Calculated properties

| Compound | Symmetry | Theory | 400–700 nm absorption cross section per volume of a sphere in water in the small-particle limit [μm²/μm³] | 700–1350 nm absorption cross section per volume of a sphere in water in the small-particle limit [μm²/μm³] |
|---|---|---|---|---|
| GeSb4Se4 | #164 | r2SCAN+rVV10 | 7.8 | 1.9 |
| BaGa3Sn | I4mm | r2SCAN | 11 | 4.3 |
| CaInGe | #12 | r2SCAN | 10 | 3.3 |
| Pd6Cu2Ga | Fmmm | r2SCAN | 21 | 4.6 |